orthorhombic Co3Mn in Cmmm, no. 65 by r²SCAN (remark: doubtful: it includes the strain energy of another functional's geometry) → formation enthalpy -0.02 eV per atom
hexagonal ordered InGa0.5Al0.5S3 in P-6m2, no. 187 by r²SCAN → formation enthalpy -0.81 eV per atom
rhombohedral Ni6Pd in R-3, no. 148 by MACE-MPA-0 (machine-learned potential) → formation enthalpy 0.03 eV per atom
cubic ordered Al0.125In0.125Ga0.75Sb in F-43m, no. 216 by PET-OMat-S (machine-learned potential) → formation enthalpy -0.13 eV per atom
VNiSi in F-43m by MACE-MPA-0 (machine-learned potential) → formation enthalpy -0.33 eV per atom
monoclinic CPb2Si in Cm, no. 8 by LDA → formation enthalpy 0.64 eV per atom
orthorhombic CN2Nb2Ta in Immm, no. 71 by LDA → formation enthalpy -1.32 eV per atom
BiInSe2Te in R3m by vdW-DF-C09 → formation enthalpy -0.38 eV per atom
Sr2TiNbO6 in P4/mmm by PW91 → formation enthalpy -3.06 eV per atom
TlReS4 in I41/amd by PET-MAD-S 1.6 (machine-learned potential) → formation enthalpy -0.30 eV per atom
trigonal Ge3S2Te in P-3m1, no. 164 by PET-MAD-S 1.6 (machine-learned potential) → formation enthalpy -0.08 eV per atom
NbVN2 in P-6m2 by PBE → formation enthalpy -1.12 eV per atom
trigonal C2Hf3Sn in P-3m1, no. 164 by r²SCAN → formation enthalpy 0.08 eV per atom
orthorhombic ordered SrHf0.5Ti0.5O3 in Pmm2, no. 25 by r²SCAN (remark: doubtful: it includes the strain energy of another functional's geometry) → formation enthalpy -3.58 eV per atom
Ca2Fe2SiO7 in P21 by PBE+U → formation enthalpy -2.69 eV per atom
trigonal AlGaInN3 in P3m1, no. 156 by PET-OMat-S (machine-learned potential) → formation enthalpy -0.56 eV per atom